First-principles data

RbInTe2 [I4/mcm], neutral Te vacancy by r2SCAN+rVV10 with the RPA's correction => formation energy of a neutral Te vacancy including the random phase approximation correction 2.47 eV